r2SCAN+rVV10 run on Re(NH₃)₂O(OH)₂·2H₂O (space group P1̄, #2) finished: density = 3.24 g/cm³, energy above competing phases = 44 meV/atom, cohesive energy = 3.84 eV/atom
DFT (r2SCAN) run on AlMo₃N₅ (space group C222₁, #20) finished: density = 7.05 g/cm³, energy above competing phases = 47 meV/atom, cohesive energy = 5.69 eV/atom, states at Fermi level = 0.07 per eV per atom
r2SCAN+rVV10 run on chalcopyrite MgSnP₂ finished: density = 3.43 g/cm³, cohesive energy = 3.50 eV/atom
DFT (r2SCAN) run on orthorhombic MgSiN₂ finished: density = 3.15 g/cm³, energy above competing phases = -215 meV/atom, cohesive energy = 5.36 eV/atom [experimental value: density 3.12 g/cm³ (X-ray density, X-ray powder diffraction)]
DFT (r2SCAN) run on GeSe (space group P213) finished: density = 5.01 g/cm³, cohesive energy = 3.37 eV/atom [experimental value: GeSe (Pnma): cohesive energy 642 kJ/mol (heats of formation); GeSe (orthorhombic, Pnma): density 5.6 g/cm³ (298 K)]
DFT (r2SCAN) run on InZr₃N₅ (space group Cmc2₁, #36) finished: density = 6.58 g/cm³, energy above competing phases = 102 meV/atom, cohesive energy = 6.15 eV/atom
r2SCAN+U run on MnAlZrO5 (space group Cmc21) finished: density = 4.44 g/cm³, energy above competing phases = 88 meV/atom
DFT (r2SCAN) run on Bi₂Mg₄O₉ (space group P3̄c1, #165) finished: density = 6.36 g/cm³, energy above competing phases = -8 meV/atom, cohesive energy = 4.50 eV/atom